{"compound": "amorphous Ga2O3", "system": "Ga atom (neighbours O at 1.90, 1.92, 1.95 and 2.07 Å; H at 1.60 Å; nearest metal Ga at 2.95 Å; 1.6 Å from the defect) at interstitial H (charge -1; as H on metal; nearest metals Ga at 1.6 Å, Ga at 2.3 Å, Ga at 3.0 Å, Ga at 3.1 Å and Ga at 3.2 Å)", "method": "LAK on r2SCAN geometries", "remark": "such values missed their lab check; a learned potential made the glass; usually not the lowest form at this charge", "⁷¹Ga quadrupolar coupling constant C_Q [MHz]": -19.3, "asymmetry parameter η of the electric field gradient tensor": 0.65}